Simulation summary

[PBE0-D3(BJ)] gaseous [MnCl2]2 (remark: a ground state's spin is unsure): shortest Mn-Cl distance, centre to ligand = 2.183 Å, upper end of the range of central Mn to ligand Cl distances = 2.371 Å, IAO partial charge of the central Mn atom = 1.25 e, central-atom Mn charge from Bader charge analysis = 1.35 e, distance between the two central atoms = 3.203 Å